First-principles data

Q: What does DFT-r2SCAN give for InSb (F-43m) with Mg replacing 1.56% of the In atoms (2.3×10²⁰ cm⁻³) (periodically repeated neutral impurity, at the pure host's r2SCAN+rVV10 lattice constants, SOC not included) (remark: not checked against measurements)?
A: The dopant scattering strength for holes 0.18 eV from the band edge at scattering vector 0.42 Å⁻¹, as rms matrix element times cell volume is 28 eV Å³.

Q: What does DFT-r2SCAN give for C-doped BP (F-43m, 3.12% of P sites substituted, 1.3×10²¹ cm⁻³) (periodic dopants in charge state q = 0, undoped lattice parameters from r2SCAN, w/o SOC) (remark: not checked against measurements)?
A: The dopant scattering strength for holes 0.43 eV from the band edge at scattering vector 0.69 Å⁻¹, as rms matrix element times cell volume is 23 eV Å³.

Task: estimate the LAK on r2SCAN geometries result for GaAlAs2 (space group P-4m2) in which Cd replaces 6.25% of the Al atoms (6.8×10²⁰ cm⁻³) (ordered alloy, periodically repeated neutral dopants, lattice constants fixed at the undoped r2SCAN values, no SOC) (remark: not checked against measurements).
Answer: dopant scattering strength for holes 0.21 eV from the band edge at scattering vector 0.55 Å⁻¹, as rms matrix element times cell volume 8 eV Å³

Q: What does DFT-r2SCAN give for SiC (polytype 4H, P63mc) with 7.6×10²⁰ cm⁻³ of Cd impurities at 1.56% occupancy of the C sublattice (dopants: neutral and periodic, site: hexagonal, neighbors: 4 Si, lattice: undoped r2SCAN, site symmetry: 3m, SOC: off) (remark: not checked against measurements)?
A: The dopant scattering strength for holes 0.14 eV from the band edge at scattering vector 0.59 Å⁻¹, as rms matrix element times cell volume is 95 eV Å³.

Task: estimate the LAK on r2SCAN geometries result for Si3Ge (space group P-4m2) in which Be replaces 2.08% of the Si atoms (7.5×10²⁰ cm⁻³) (ordered (non-random) alloy, ordered array of neutral dopants, site adjacent to 2 Si and 2 Ge atoms, undoped-host r2SCAN cell, site point group C2v, SOC off) (remark: not checked against measurements; another form is close in energy, and other methods may prefer it).
Answer: dopant scattering strength for holes 0.32 eV from the band edge at scattering vector 0.57 Å⁻¹, as rms matrix element times cell volume 110 eV Å³

Task: estimate the TASK on r2SCAN+rVV10 geometries result for γ-InSe (R3m) doped with Cd on 2% of the In sites (3.4×10²⁰ cm⁻³) (3D bulk layered phase, charge-neutral ordered dopants, site bonded to 3 Se and 1 In, upper half of its layer along z, undoped r2SCAN+rVV10 cell, 3m dopant site, no spin-orbit) (remark: not checked against measurements; another form is close in energy, and other methods may prefer it).
Answer: dopant scattering strength for holes 0.27 eV from the band edge at scattering vector 0.62 Å⁻¹, as rms matrix element times cell volume 120 eV Å³

Q: What does TASK on r2SCAN geometries give for Si3Ge (space group P-4m2) in which Ga replaces 0.521% of the Si atoms (1.9×10²⁰ cm⁻³) (ordered (non-random) alloy, ordered array of neutral dopants, site adjacent to 2 Si and 2 Ge atoms, undoped-host r2SCAN cell, site point group C2v, SOC off) (remark: not checked against measurements; another form is close in energy, and other methods may prefer it)?
A: The dopant scattering strength for holes 0.08 eV from the band edge at scattering vector 0.40 Å⁻¹, as rms matrix element times cell volume is 250 eV Å³.

Q: What does HSE06 on r2SCAN geometries give for AlP (F-43m) with Zn replacing 3.12% of the Al atoms (7.6×10²⁰ cm⁻³) (periodic dopants in charge state q = 0, undoped lattice parameters from r2SCAN, w/o SOC) (remark: not checked against measurements)?
A: The dopant scattering strength for holes 0.15 eV from the band edge at scattering vector 0.57 Å⁻¹, as rms matrix element times cell volume is 66 eV Å³.

Q: What does HSE06 on r2SCAN geometries give for cadmium-doped InAlP2 (P-4m2) with [Cd_In] = 1.4×10²¹ cm⁻³ (12.5% of that sublattice) (ordered alloy, periodically repeated neutral dopants, lattice constants fixed at the undoped r2SCAN values, no SOC) (remark: not checked against measurements)?
A: The dopant scattering strength for holes 0.21 eV from the band edge at scattering vector 0.78 Å⁻¹, as rms matrix element times cell volume is 81 eV Å³.

Task: estimate the TASK on r2SCAN geometries result for BAs (F-43m) with Ge on 1.56% of the As sites (5.7×10²⁰ cm⁻³) (periodic array of neutral dopants, at the undoped r2SCAN lattice, no spin-orbit coupling) (remark: not checked against measurements).
Answer: dopant scattering strength for holes 0.35 eV from the band edge at scattering vector 0.57 Å⁻¹, as rms matrix element times cell volume 34 eV Å³

Task: estimate the LAK on r2SCAN geometries result for Ge (Fd-3m) with Be on 1.56% of the Ge sites (6.8×10²⁰ cm⁻³) (periodic array of neutral dopants, at the undoped r2SCAN lattice, no spin-orbit coupling, conduction band edge taken at L) (remark: not checked against measurements).
Answer: dopant scattering strength for holes 0.38 eV from the band edge at scattering vector 0.55 Å⁻¹, as rms matrix element times cell volume 68 eV Å³